Computed values

Compound & Space group & System & Theory & Remark & Net magnetic moment [μB/atom] \\
\hline
Hf3Mn2Ir & P4/mmm & - & DFT (PBEsol) & - & 0.09 \\
VAlO3 (vanadium aluminum oxide) & P21/m & (100)-oriented surface, 14.7 Å film & r2SCAN+D3(BJ) & not the ground state & 0.40 \\
Fe-Co-Pt-Ni compound Fe5Co2Pt2Ni & P4mm & (110)-oriented surface, 7.6 Å film & DFT (PBEsol) & - & 1.92 \\
MnAl & P4/mmm & - & rVV10 & - & 1.09 \\